Computed values

DFT-HSE06 predicts that Ca$_{3}$C$_{3}$Se [Cmmm, No. 65] has a calculated smallest direct gap of 1.10 eV and a calculated SOC-corrected band gap of 1.01 eV.